Simulation summary

| Crystal | Symmetry | Case | Functional | Result |
|---|---|---|---|---|
| (100)-oriented V6O13 surface | C2/m | top layer a half-occupied layer of O, then O and V | DFT-r2SCAN | shift of the outer O atoms toward the vacuum, relative to the slab midplane 0.25 Å |
| (100)-oriented PdBe5 surface | F-43m | top layer a half-occupied layer of Be, then 2 Be | DFT-r2SCAN | shift of the outer Be atoms toward the vacuum, relative to the slab midplane -0.44 Å |
| (110)-oriented UCu4Ag surface | F-43m | top layer a half-occupied layer of Cu, then UCu2Ag | DFT-r2SCAN | shift of the outer Cu atoms toward the vacuum, relative to the slab midplane -0.19 Å |
| (101)-oriented TiSe surface | Pnma | top layer Se, then Ti2Se | DFT-r2SCAN | shift of the outer Se atoms toward the vacuum, relative to the slab midplane -0.01 Å |
| (001)-oriented SrRhPt surface | Imma | top layer a half-occupied layer of Pt, then Sr | DFT-r2SCAN | shift of the outer Pt atoms toward the vacuum, relative to the slab midplane -0.22 Å |
| BaMg2F6 | P4/mmm | (112) surface, ending in Mg over 2 F | DFT-r2SCAN | shift of the outer Mg atoms toward the vacuum, relative to the slab midplane -1.98 Å |
| (010)-oriented CuMn(PO4)2 surface | P21/m | top layer O, then O, CuMnP2O4 and 2 O | DFT-r2SCAN | shift of the outer O atoms toward the vacuum, relative to the slab midplane -0.24 Å |
| (011)-oriented AgZnNiF6 surface | C2/c | top layer F, then 2 F | r²SCAN+U | shift of the outer F atoms toward the vacuum, relative to the slab midplane -0.10 Å |
| Au3SnP7 | P21/m | (100) surface, ending in Au2Sn over 2 P | DFT-r2SCAN | shift of the outer Sn atoms toward the vacuum, relative to the slab midplane 0.00 Å; shift of the outer Au atoms toward the vacuum, relative to the slab midplane -0.46 Å |
| (010)-oriented Cs2NaCo(CN)6 surface | P21/c | top layer N, then N, C and C | DFT-r2SCAN | shift of the outer N atoms toward the vacuum, relative to the slab midplane -0.05 Å |
| (001)-oriented ordered Ga0.5Al0.5P surface | P-4m2 | top layer a half-occupied layer of Ga, then P | DFT-r2SCAN | shift of the outer Ga atoms toward the vacuum, relative to the slab midplane -1.12 Å |
| LiSbF4 | P213 | (210) surface, ending in F (out of SbF2) over Sb, F, SbF (out of SbF2) and Li | DFT-r2SCAN | shift of the outer F atoms toward the vacuum, relative to the slab midplane -0.09 Å |
| (01-12)-oriented Al2Ti5N3 surface | R-3m | top layer Al, then Ti, Ti, N and TiN | DFT-r2SCAN | shift of the outer Al atoms toward the vacuum, relative to the slab midplane -0.23 Å |
| (110)-oriented GdGaO3 surface | Pnma | top layer O, then a half-occupied layer of O and Gd | DFT-r2SCAN | shift of the outer O atoms toward the vacuum, relative to the slab midplane -0.08 Å |
| (120)-oriented CuSeO4 surface | P21/m | top layer O, then O | DFT-r2SCAN | shift of the outer O atoms toward the vacuum, relative to the slab midplane 0.08 Å |
| (110)-oriented Sr2Fe2O5 surface | Ima2 | top layer a half-occupied layer of Fe, then SrO | r²SCAN+U | shift of the outer Fe atoms toward the vacuum, relative to the slab midplane -0.51 Å |